First-principles data

W5Si3 (I4/mcm), W5Si3-type structure, in shear on (110) along [001], other stresses relaxed
functional: r²SCAN
length of the most stretched W–Si bond at 0% shear strain: 2.583 Å
length of the most stretched W–Si bond at 1.4% shear strain: 2.597 Å
length of the most stretched W–Si bond at 3.5% shear strain: 2.620 Å
length of the most stretched W–Si bond at 7% shear strain: 2.665 Å
length of the most stretched W–Si bond at 10.5% shear strain: 2.721 Å
length of the most stretched W–Si bond at 14% shear strain: 2.788 Å